DFT results

According to HSE06//r²SCAN+rVV10, rearranged clean β-Si3N4(0001) + 6.0 adsorbed HF per nm² (surface area of 1.50 nm² per cell) (remark: a rebuilt layer, which a real surface needn't reach) has a valence band maximum of the slab's upper half relative to vacuum of -6.91 eV and a lowest unoccupied state in the upper half of the slab, referenced to the vacuum level of -0.89 eV. According to HSE06//r²SCAN+rVV10, hydroxylated α-Al2O3(0001) at 15.3 bridging OH per 100 Å², after replacing 10.2 OH per 100 Å² by Br (surface area of 1.37 nm² per cell) (remark: a rebuilt layer, which a real surface needn't reach) has a valence band maximum of the slab's upper half relative to vacuum of -7.80 eV and a lowest unoccupied state in the upper half of the slab, referenced to the vacuum level of -2.41 eV.